Calculated properties

## Ca2SiGeO6 (#225)
RPA@r2SCAN results
remark: doubtful: the cell and its end members may not have kept one structure
energy of mixing from CaSiO3 and CaGeO3 in the Pm-3m structure: -1.405 meV/atom